{"formula": "CaSn2Te3", "sg": "P-3m1", "case": "+1% biaxial strain in the (0001) plane", "xc": "HSE06 hybrid DFT", "relative change in the (0001) interplanar spacing [%]": -0.945}
{"formula": "GeBi6Te10", "sg": "R-3m", "case": "(0001)-plane biaxial strain: -3.6%", "xc": "r²SCAN+D3(BJ)", "relative change in the (0001) interplanar spacing [%]": 3.796}
{"formula": "Ru7Rh2Ni", "sg": "P3m1", "case": "(0001)-plane biaxial strain: -4.5%", "xc": "r2SCAN meta-GGA", "relative change in the (0001) interplanar spacing [%]": 2.866}
{"formula": "TaOsAgO6", "sg": "P312", "case": "+1% biaxial strain in the (0001) plane", "xc": "r2SCAN meta-GGA", "relative change in the (0001) interplanar spacing [%]": -1.090}
{"formula": "PdNi3Au3In3", "sg": "P3m1", "case": "(0001)-plane biaxial strain: -2.4%", "xc": "r2SCAN meta-GGA", "relative change in the (0001) interplanar spacing [%]": 2.162}
{"formula": "KPrS2", "sg": "R-3m", "case": "(0001)-plane biaxial strain: +1.6%", "xc": "DFT (PBEsol)", "relative change in the (0001) interplanar spacing [%]": -1.331}
{"formula": "Cd2Hg4S3Se3", "sg": "P3m1", "case": "+1.2% biaxial strain in the (0001) plane", "xc": "r2SCAN meta-GGA", "relative change in the (0001) interplanar spacing [%]": -1.082}
{"formula": "PtNi2Ge4", "sg": "R-3m", "case": "(0001)-plane biaxial strain: +1.2%", "xc": "r2SCAN meta-GGA", "relative change in the (0001) interplanar spacing [%]": -0.641}
{"formula": "LaZnGeI", "sg": "R-3m", "case": "(0001)-plane biaxial strain: +1.2%", "xc": "HSE06+D3", "relative change in the (0001) interplanar spacing [%]": -0.687}
{"formula": "Mo3VS8", "sg": "P-6m2", "case": "(0001)-plane biaxial strain: +0.75%", "xc": "rev-vdW-DF2", "relative change in the (0001) interplanar spacing [%]": -0.321}
{"formula": "HfTi2Cr2N5", "sg": "R3m", "case": "(0001)-plane biaxial strain: +0.8%", "xc": "r2SCAN meta-GGA", "relative change in the (0001) interplanar spacing [%]": -0.519}
{"formula": "Sb8Se9", "sg": "R-3m", "case": "(0001)-plane biaxial strain: +1%", "xc": "r²SCAN+D3(BJ)", "relative change in the (0001) interplanar spacing [%]": -1.368}
{"formula": "Ga4Al4TeSe7", "sg": "P3m1", "case": "-0.75% biaxial strain in the (0001) plane", "xc": "r²SCAN+D3(BJ)", "relative change in the (0001) interplanar spacing [%]": 0.404}
{"formula": "AgNiS2", "sg": "P63/mmc", "case": "(0001)-plane biaxial strain: +1.5%", "xc": "r2SCAN meta-GGA", "relative change in the (0001) interplanar spacing [%]": -0.636}
{"formula": "TaSn3SSe7", "sg": "P3m1", "case": "(0001)-plane biaxial strain: +0.5%", "xc": "r²SCAN+D3(BJ)", "relative change in the (0001) interplanar spacing [%]": -0.352}
{"formula": "HfSnS2Te2", "sg": "P-3m1", "case": "(0001)-plane biaxial strain: -2%", "xc": "r²SCAN+D3(BJ)", "relative change in the (0001) interplanar spacing [%]": 1.378}